[r2SCAN] Tl3SbS3 (R3m), neutral Tl vacancy, 28-atom cell, from the pure elements: formation energy = 1.8 eV
[LAK] Y2PdNiBi2 (R3m), Va(Bi)^0 (4-fold site), 24-atom supercell, elemental reference states (remark: doubtful: it includes the strain energy of another functional's geometry): formation energy = 3.0 eV
[LDA] ZrTi3Te4P2, Va(Ti)^0 (site 2 of 3) in a sheet, 20-atom supercell, elemental reference states (remark: doubtful: it includes the strain energy of another functional's geometry): formation energy = 3.9 eV
[PET-MAD-S 1.6 (machine-learned potential)] Cu2InAl3 (Fmm2), neutral In-on-Al antisite (7-fold site), 36-atom cell, from the pure elements: formation energy = 0.4 eV
[PBEsol] Mo3Al2C (P4_132), Va(Mo)^0, 24-atom supercell, elemental reference states: formation energy = 2.0 eV
[PBE] Mg3NP (Pnma), H(i)^0, 40-atom supercell, elemental reference states: formation energy = 1.6 eV
[r2SCAN] cubic antiperovskite Na3OCl, Li(i)^0, 40-atom supercell, elemental reference states: formation energy = 2.1 eV
[PET-OMAD-S (machine-learned potential)] Cs2HgGeCl6 (Amm2), Cs(i)^0, 30-atom supercell, elemental reference states: formation energy = -0.9 eV
[PBEsol] GaAlNP (Pmm2), Va(Al)^0, 32-atom supercell, elemental reference states (remark: doubtful: it includes the strain energy of another functional's geometry): formation energy = 3.8 eV
[revPBE] Ge13Si3 (Cm), Li(i)^0, Ge-rich limit, 32-atom supercell (remark: doubtful: it includes the strain energy of another functional's geometry): formation energy = 0.3 eV
[MACE-MPA-0 (machine-learned potential)] Sc4InN5 (C2/m), O(i)^0, 30-atom supercell, elemental reference states: formation energy = 1.1 eV
[vdW-DF-cx] Mo2Se3Te (P3m1), neutral Te interstitial, 24-atom cell, from the pure elements (remark: doubtful: it includes the strain energy of another functional's geometry): formation energy = 4.3 eV
[PBE] MgZnHf2O6 (R3), Va(Hf)^0 (site 1 of 2), 40-atom supercell, elemental reference states: formation energy = 16.4 eV
[MACE-MPA-0 (machine-learned potential)] BiScAl2O6 (R3), neutral Li interstitial, 40-atom cell, from the pure elements: formation energy = 1.2 eV
[PBE] WPt6Al6 (Cm), Va(Al)^0 (site 2 of 4), 26-atom supercell, elemental reference states (remark: doubtful: it includes the strain energy of another functional's geometry): formation energy = 2.4 eV
[PBEsol] Ruddlesden-Popper Sr2MnO4, Va(Mn)^0, 28-atom supercell, elemental reference states: formation energy = 8.5 eV
[r2SCAN] Cd3SeTe2 (C2), Va(Te)^0, 24-atom supercell, elemental reference states (remark: doubtful: it includes the strain energy of another functional's geometry): formation energy = 2.4 eV
[MACE-MPA-0 (machine-learned potential)] Mg2ZnO3 (Cc), Va(O)^0 (site 2 of 3), 36-atom supercell, elemental reference states: formation energy = 5.9 eV
[PBE] half-Heusler YNiBi (F-43m), neutral B interstitial, 24-atom cell, from the pure elements (remark: doubtful: it includes the strain energy of another functional's geometry): formation energy = 3.5 eV
[PBEsol] rock-salt sodium hydride, Va(Na)^0, H-rich limit, 32-atom supercell (remark: doubtful): formation energy = 2.6 eV
[PBE] MgAu2SiO4 (P-3m1), Mg(Au)^0, 32-atom supercell, elemental reference states: formation energy = -4.5 eV
[PET-MAD-S 1.6 (machine-learned potential)] RuRhAl (I4mm), Rh(Ru)^0, 27-atom supercell, elemental reference states: formation energy = -0.6 eV
[PBE+D3] Cd2PI (P3m1), Va(Cd)^0 (4-fold site), 36-atom supercell, elemental reference states (remark: doubtful: it includes the strain energy of another functional's geometry): formation energy = 1.1 eV
[SevenNet-l3i5 (machine-learned potential)] TiSi2O6 (C222), Va(O)^0 (next to 2 Si), 36-atom supercell, elemental reference states: formation energy = 5.7 eV
[r2SCAN] Hf2ZrCN2 (I4/mmm), neutral Zr vacancy, 30-atom cell, from the pure elements (remark: doubtful: it includes the strain energy of another functional's geometry): formation energy = 5.4 eV
[r2SCAN] AlIn2GaO6 (P-6m2), Al(Ga)^0, 40-atom supercell, elemental reference states (remark: doubtful: it includes the strain energy of another functional's geometry): formation energy = -2.8 eV
[PBEsol] In7PAs6 (R3), P(In)^0 (site 2 of 3), 28-atom supercell, elemental reference states: formation energy = 2.1 eV
[PBE] FeB-type titanium monosilicide (Pnma), Ti(i)^0, Ti-rich limit, 32-atom supercell: formation energy = 5.2 eV
[LDA] SnGeO4 (Cmmm), Va(O)^0 (next to 1 Ge and 2 Sn), 24-atom supercell, elemental reference states (remark: doubtful: it includes the strain energy of another functional's geometry): formation energy = 4.0 eV
[PBE] TiMo3N4 (P63/mmc), neutral Mo-on-Ti antisite, 32-atom cell, from the pure elements: formation energy = 2.2 eV
[SCAN] Rh3IrO8 (C2/m), Va(Rh)^0 (site 2 of 2), 24-atom supercell, elemental reference states (remark: doubtful: it includes the strain energy of another functional's geometry): formation energy = 5.9 eV
[PBE] Sn2GeSi (P3m1), Va(Sn)^0 (next to 1 Ge and 3 Si), -0.75% biaxial (0001) strain, 36-atom supercell, elemental reference states (remark: doubtful): formation energy = 1.5 eV